DFT results

SevenNet-0 (machine-learned potential) run on TiNi3Ge2 (P63/mmc), -0.8% uniaxial strain along [0001] finished: mean atomic volume = 12.9 A^3/atom